{"compound": "MoFeIr2", "space_group": "P4/mmm, No. 123", "method": "r²SCAN", "density of states within about 0.2 eV of the Fermi energy [states/eV per atom]": 0.634, "Fermi-surface average of vF [10⁵ m/s]": 4.303, "GH [GPa]": 209.1, "polycrystalline Young's modulus (Hill) [GPa]": 520.6, "elastic stiffness constant C11 [GPa]": 547.5, "elastic stiffness constant C12 [GPa]": 238.8}
{"compound": "LaPtAlGe", "space_group": "Cmcm", "system": "+2% uniaxial strain along [010]", "method": "r²SCAN", "density of states within about 0.2 eV of the Fermi energy [states/eV per atom]": 0.569, "energy relative to the unstrained structure [meV/atom]": 1.893, "applied uniaxial stress (σ > 0 for tension) [GPa]": 1.397}
{"compound": "GeSeTe", "system": "sheet, ε_biax = -1% in plane", "method": "PBEsol+SOC", "density of states within about 0.2 eV of the Fermi energy [states/eV per atom]": 0.691}
{"compound": "CoPtAuAgSn4", "space_group": "Cm, No. 8", "method": "optB88-vdW", "density of states within about 0.2 eV of the Fermi energy [states/eV per atom]": 0.546}